Calculated properties

| crystal | symmetry | case | functional | remark | mean electron effective mass [electron masses] | experiment |
|---|---|---|---|---|---|---|
| BTe3O3F15 | P63/m | -1.5% biaxial strain in the (0001) plane | r2SCAN+D3(BJ) | - | 1.10 | - |
| ordered In0.125Al0.875P0.25As0.75 | Pm, #6 | - | LAK | - | 0.34 | - |
| C6H9N3S2 | P21 | +2.4% biaxial strain in the (001) plane, other dimensions held | HSE06+D3(BJ) | - | 2.57 | - |
| SnZn5S3TeSe2 | Cm, #8 | - | DFT-PBEsol | - | 0.47 | - |
| C8H18N2O4 | C2/m, #12 | - | AK13 | doubtful | 5.66 | - |
| Pb2Cd2S3Se | R3m | on the lattice of Pb2Zn2S3Se | DFT (r2SCAN) | doubtful | 0.26 | - |
| CCl3F3Ge | C2/m | on the lattice of CCl3F3Si | HSE06+D3 | doubtful | 2.21 | - |
| Cs4CdBi2Cl12 | R-3m | - | DFT (r2SCAN) | - | 0.58 | - |
| AlGaN2 | P3m1 | +2.4% uniaxial strain along [0001], other dimensions held | DFT-PBEsol | - | 0.22 | - |
| CaSb4 | P2_1/c, #14 | - | DFT (r2SCAN) | - | 0.44 | - |
| GeH2Cl2 | C2/m, #12 | - | rVV10 | - | 0.53 | - |
| MgZn2F6 | P-31m, #162 | - | DFT-PBEsol | - | 0.48 | - |
| Sr3AsClBr2 | P4/mmm, #123 | -1% biaxial strain in the (001) plane | LAK | - | 0.42 | - |
| As2STe2 | R-3m, #166 | - | rev-vdW-DF2 | - | 0.08 | - |
| C6H2B2Cl2O4 | P-1, #2 | at 2 GPa | DFT (LDA) | - | 1.58 | - |
| ordered Mg0.5Zn1.5PbTe3 | Pmm2, #25 | - | DFT-PBEsol | - | 0.28 | - |
| CaMg5Se6 | C2/m, #12 | +1.6% biaxial strain in the (100) plane, other dimensions held | DFT (r2SCAN) | - | 0.36 | - |
| ordered Y2Ga0.5Sc0.5N3 | C2/m, #12 | - | mBEEF | - | 0.32 | - |
| Pb3Cl2Br4 | P-3m1, #164 | - | TASK | - | 0.75 | - |
| BaSrZr2As4O16 | C2/m | - | DFT (r2SCAN) | doubtful | 0.98 | - |
| SeS | P1 | +1% biaxial strain in the (001) plane | HSE06+D3 | - | 0.81 | - |
| Ca2ZnSO6 | R-3, #148 | - | DFT (LDA) | - | 0.60 | - |
| SiSSe | P2_1/c, #14 | -2% uniaxial strain along [001] | rev-vdW-DF2 | doubtful | 0.69 | - |
| Cs5AuAs2 | R-3m | - | hybrid DFT (HSE06) | - | 0.23 | - |
| theta-Al2O3 | C2/m | +2.25% shear strain between [100] and [010] | hybrid DFT (HSE06) | doubtful: the differences between the cells may be largely numerical noise or rounding | 0.38 | - |
| zinc telluride | P6_422, #181 | - | AM05 | - | 0.05 | ZnTe (phase not stated): electron mass 0.122 m_e (3.5 K, cyclotron resonance) |
| SrZrN2 | I-42d, #122 | at 6 GPa | hybrid DFT (HSE06) | - | 0.62 | - |
| SrSnTeO6 | P312 | - | hybrid DFT (HSE06) | - | 0.42 | - |
| α-rhombohedral boron | - | - | LMBJ | doubtful | 1.25 | B (β-rhombohedral, R-3m): electron mass 4.5 m_e |
| ordered Sc0.25In0.25Al0.5N | C2/m, #12 | - | SCAN+rVV10 | - | 0.59 | - |
| MgNbFeAl | F-43m, #216 | - | DFT (LDA) | - | 0.32 | - |
| SbScO3 | R3m, #160 | - | r2SCAN+rVV10 | - | 0.60 | - |